Calculated properties

the gas-phase dissociative electron attachment e⁻ + Nb(SH)4 → Nb(SH)3 + SH⁻
functional: PBE0-D3(BJ)//ωB97X-D3(BJ)
remark: not checked against measurements
E_th (thermochemical, 0 K): 1.29 eV

the gas-phase dissociative ionization e⁻ + GeH2Br → GeHBr⁺ + H + 2 e⁻
functional: B2GP-PLYP-D3(BJ)//ωB97X-D3(BJ)
remark: not checked against measurements
E_th (thermochemical, 0 K): 11.00 eV

gas-phase DI process e⁻ + IrH(PF3) → 2e⁻ + IrH⁺ + PF3
functional: CCSD(T)//ωB97X-D3(BJ)
remark: not checked against measurements; includes a large, rough spin-orbit shift
E_th (thermochemical, 0 K): 11.18 eV

gas-phase dissociative electron attachment e⁻ + WO2Me2 → WO2Me⁻ + CH3
functional: r2SCAN-D4//ωB97X-D3(BJ)
remark: not checked against measurements
E_th (thermochemical, 0 K): 1.71 eV

the gas-phase dissociative electron attachment e⁻ + Mg(OH)(OEt) → Mg(OH)⁻ + OEt
functional: B2GP-PLYP-D3(BJ)//ωB97X-D3(BJ)
remark: not checked against measurements; a structure keeps a stray imaginary mode
E_th (thermochemical, 0 K): 2.99 eV

dissociative electron capture by gaseous GeF2(OH)2 to give GeF(OH)2 + F⁻
functional: r2SCAN-D4//ωB97X-D3(BJ)
remark: not checked against measurements
E_th (thermochemical, 0 K): 1.99 eV

gas-phase ion-pair formation e⁻ + PH2(OEt) → PH(OEt)⁺ + H⁻ + e⁻
functional: CCSD(T)//ωB97X-D3(BJ)
remark: not checked against measurements
E_th (thermochemical, 0 K): 10.26 eV

the gas-phase dissociative ionization e⁻ + Nb(OEt) → Nb⁺ + OEt + 2 e⁻
functional: r2SCAN-D4//ωB97X-D3(BJ)
remark: not checked against measurements; an atom's spin-orbit lowering may be too small; a structure keeps a stray imaginary mode
E_th (thermochemical, 0 K): 11.13 eV

the gas-phase dissociative ionization e⁻ + NbF4Cl → NbF3Cl + F⁺ + 2 e⁻
functional: r2SCAN-D4//ωB97X-D3(BJ)
remark: not checked against measurements
E_th (thermochemical, 0 K): 22.88 eV

gas-phase dissociative ionization e⁻ + InMe(NMe2) → InMe⁺ + NMe2 + 2 e⁻
functional: CCSD(T)//ωB97X-D3(BJ)
remark: not checked against measurements
E_th (thermochemical, 0 K): 8.50 eV

gas-phase dissociative ionization e⁻ + Al(OEt)2 → Al(OEt) + OEt⁺ (rearranged) + 2 e⁻
functional: B2GP-PLYP-D3(BJ)//ωB97X-D3(BJ)
remark: not checked against measurements
E_th (thermochemical, 0 K): 9.04 eV

reaction OsCl4(g) + e⁻ → OsCl3⁺(g) + Cl(g) + 2e⁻
functional: r2SCAN-D4//ωB97X-D3(BJ)
remark: not checked against measurements; a ground state's spin is unsure
E_th (thermochemical, 0 K): 11.59 eV

dissociative electron capture by gaseous FeI(CO)4 to give Fe(CO)4 + I⁻
functional: B2GP-PLYP-D3(BJ)//ωB97X-D3(BJ)
remark: not checked against measurements; a ground state's spin is unsure; spin-contaminated
E_th (thermochemical, 0 K): -0.55 eV

dissociative electron ionisation of isolated AlCl(OH2) (products: AlCl, H2O⁺, 2 e⁻)
functional: CCSD(T)//ωB97X-D3(BJ)
remark: not checked against measurements
E_th (thermochemical, 0 K): 12.82 eV

dissociative electron capture by gaseous BCl3 to give BCl2 + Cl⁻
functional: PBE0-D3(BJ)//ωB97X-D3(BJ)
remark: not checked against measurements
E_th (thermochemical, 0 K): 1.49 eV

gas-phase dissociative ionization e⁻ + SeH(OEt) → Se(OEt) + H⁺ + 2 e⁻
functional: CCSD(T)//ωB97X-D3(BJ)
remark: not checked against measurements
E_th (thermochemical, 0 K): 16.58 eV